DFT results

r2SCAN+rVV10 predicts that Cs$_2$SnSeS$_2$ in No. 12 has a volume of 37 Å^3/atom.

r2SCAN meta-GGA predicts that CsNa$_2$Ba$_2$H$_5$I$_2$ in No. 139 has a total magnetic moment per atom of 0.0 μB/atom.

r2SCAN meta-GGA predicts that the (11$\bar{2}$0) facet of Ba$_2$Pt$_3$Ag$_8$Cd$_6$ in No. 166 has a surface energy of 0.8 J m⁻².

HSE06 (on a learned potential's structures, which DFT didn't relax again where its forces were small, with any size correction from that potential's own relaxations, and in HSE06's lattice) predicts that Mg$_3$WO$_6$ in No. 206 (ion: Cu, by: interstitial, directions: 1) has a HSE06 diffusion barrier for interstitial copper along the most favourable path of 0.64 eV.

r2SCAN meta-GGA predicts that MnAl$_{30}$GeO$_{48}$ in No. 1 (remark: the magnetic order is undecided) has a total magnetic moment per atom of 0.1 μB/atom.

HSE06 hybrid DFT gives Sc$_4$Ti$_3$O$_{12}$ in No. 2 a total magnetic moment per atom of 0.0 μB/atom.

r2SCAN meta-GGA predicts that Sc$_2$TiTa$_2$N$_5$ in No. 166 has an incompressibility of 285 GPa.

HSEsol gives MgCd$_{15}$Zn$_{16}$Te$_{31}$S in No. 8 a theoretical band-gap energy of 1.8 eV.

r2SCAN meta-GGA gives TmCoGa5 in P4/mmm (remark: 4f moments left out) a total magnetic moment per atom of 0.0 μB/atom.

r2SCAN meta-GGA gives the (130) facet of Al$_2$Se$_3$ in No. 44 a surface energy of 0.4 J m⁻².

r2SCAN meta-GGA gives La$_4$Be$_{63}$Si$_4$ in No. 174 a mass per unit volume of 2.86 g/cm³, an E$_{compound}$ − E$_{competing}$ phases of 67 meV atom⁻¹, a cohesive energy of the solid of 3.91 eV per atom and a Fermi-level density of states of 0.16 per eV per atom.

r2SCAN, against HSE06's band edges gives a C$_\text{N}$ center in Zn$_3$Ga$_4$Al$_3$Ge$_3$N$_{13}$ in No. 173 a dopant acceptor ionisation energy from the valence-band edge of 0.51 eV and a min(E$_T$ − E$_V$, E$_C$ − E$_T$) for the deepest defect level of 0.51 eV.

r2SCAN meta-GGA predicts that Hf$_3$Si$_4$AsTe in No. 38 has a G of 51 GPa and a Young's modulus of 121 GPa.

r2SCAN meta-GGA predicts that the (011) facet of Cs$_3$WAsSe$_3$ in No. 62 has a surface energy of 0.2 J m⁻².

r2SCAN meta-GGA gives CsLiMnAs$_2$ in No. 119 a total magnetic moment per atom of 0.6 μB/atom.

r2SCAN meta-GGA gives Ni$_3$Hg$_2$Ga$_2$ in No. 139 a total magnetic moment per atom of 0.0 μB/atom.

Measurements on LuGaO3 (phase not stated) find a density of 8.8 g/cm³. r2SCAN meta-GGA predicts that LuGaO3 in R3c has a mass per unit volume of 8.71 g/cm³ and a cohesive energy of the solid of 6.06 eV per atom.

r2SCAN meta-GGA predicts that the (11$\bar{2}$6) facet of Pt$_2$Bi$_3$ in No. 148 has an electron work function of 4.3 eV.

HSE06+D3 gives Cu$_2$HgSiTe$_3$S in No. 8 a ΔH$_f$ of -0.2 eV per atom.

r2SCAN+rVV10 gives MgGa$_2$Te$_4$ in No. 166 a G of 17 GPa and a Young's modulus of 44 GPa.

r2SCAN meta-GGA predicts that the (11-21) surface of YNi3Cu2 in P6/mmm (no spin) has a surface energy of 1.9 J m⁻².

HSE06 hybrid DFT gives T′-La$_2$PdO$_4$ in No. 139 a theoretical E$_g$ (direct) of 1.34 eV.

r2SCAN meta-GGA gives the (131) facet of LaReBeB$_3$ in No. 65 an electron work function of 3.5 eV.

r2SCAN meta-GGA predicts that Nb$_5$Rh$_6$Sb$_6$ in No. 8 has a volume of 20 Å^3/atom.

r2SCAN meta-GGA predicts that MgGa$_3$GeP$_5$ in No. 122 has a volume of 21 Å^3/atom.

r2SCAN+rVV10 gives Ti$_4$Cd$_2$AlC$_2$Bi in No. 164 a total magnetic moment per atom of 0.0 μB/atom.

r2SCAN+U predicts that CaPbFeAlO$_5$ in No. 19 has a mass per unit volume of 5.91 g/cm³ and an E$_{compound}$ − E$_{competing}$ phases of 57 meV atom⁻¹.

r2SCAN meta-GGA gives Y$_2$Os$_3$Ir in No. 166 a ΔH$_f$ of -0.5 eV per atom.

r2SCAN+rVV10 gives ZnInSbTe in No. 160 a volume of 32 Å^3/atom.

r2SCAN+rVV10 predicts that Li$_{29}$MgZnO(CN$_2$)$_{15}$(NH$_2$) in No. 1 has a ΔH$_f$ of -0.8 eV per atom.

r2SCAN meta-GGA predicts that Co$_{24}$Pt$_5$ in No. 217 has a total magnetic moment per atom of 1.6 μB/atom.

r2SCAN+U predicts that AlMo$_{31}$O$_{48}$ in No. 146 has a mass per unit volume of 6.57 g/cm³ and an E$_{compound}$ − E$_{competing}$ phases of 7 meV atom⁻¹.